crystal & space group & functional & remark & net spin moment [Bohr magnetons per atom] \\
\hline
AlRbP & No. 12 & r²SCAN & - & 0.00 \\
VAlTe$_{2}$O$_{8}$ & No. 14 & r2SCAN+U+rVV10 & - & 0.00 \\
Cu$_{2}$Ge & No. 194 & r²SCAN & - & 0.00 \\
NdCsO$_{2}$ & No. 194 & r²SCAN & 4f moments left out & 0.00 \\
CdGaBO4 & I-4 & r²SCAN & - & 0.00 \\
AlNiZr & No. 189 & r²SCAN & - & 0.00 \\
Ag$_{4}$TlSe$_{3}$ & No. 123 & r2SCAN+rVV10 & - & 0.00 \\
La$_{4}$As$_{3}$S & No. 65 & DFT-LDA & - & 0.00 \\
Mg2CdTe3 & Imm2 & r2SCAN+rVV10 & - & 0.00 \\
changchengite (IrBiS) & - & r2SCAN+rVV10 & - & 0.00 \\
Hf2CuGa3 & Cm & r²SCAN & - & 0.00 \\
Y$_{2}$BC$_{2}$ & No. 139 & r²SCAN & - & 0.00 \\
Al$_{3}$AgAs$_{2}$Se$_{2}$ & No. 115 & r²SCAN & - & 0.00 \\
Sc2Sn5 & Pmmn & r²SCAN & - & 0.00 \\
NbTi$_{3}$C & No. 12 & r²SCAN & - & 0.00 \\
SnGaZnSb$_{3}$ & No. 20 & r2SCAN+rVV10 & - & 0.00 \\
Y$_{2}$SCl$_{2}$ & No. 166 & r2SCAN+D4 & - & 0.00 \\
Rh$_{2}$Se$_{3}$ & No. 60 & r2SCAN+rVV10 & - & 0.00 \\
SnPb$_{4}$TeS$_{4}$ & No. 160 & HSE06+D3 & - & 0.00 \\
Tl2Cu3(SeO3)6 & P-1 & r2SCAN+U & - & 0.00 \\
Ti3Mo & Cmcm & r²SCAN & - & 0.00 \\
Pd$_{6}$ZrY & No. 123 & r²SCAN & - & 0.00 \\
Pb$_{2}$TeSe & No. 166 & r²SCAN & - & 0.00 \\
ZnCrF5 & P-1 & r2SCAN+U & the magnetic order is undecided & 0.43 \\
CuKSe$_{2}$ & No. 47 & rev-vdW-DF2 & - & 0.00 \\
BiHo$_{6}$O$_{12}$ & No. 148 & r²SCAN & 4f moments left out & 0.05 \\
barium zinc oxysulfide & No. 63 & HSE & - & 0.00 \\
K$_{2}$Sb$_{3}$S$_{6}$ & No. 12 & r2SCAN+rVV10 & - & 0.00 \\
β-niobium(V) oxynitride & - & r2SCANh & - & 0.00 \\
MgTeO3 & Pbca & r²SCAN & - & 0.00 \\
CdHgMg$_{2}$Se$_{4}$ & No. 82 & r2SCAN+rVV10 & - & 0.00 \\
HfTi2N4 & Cmcm & r²SCAN & - & 0.00 \\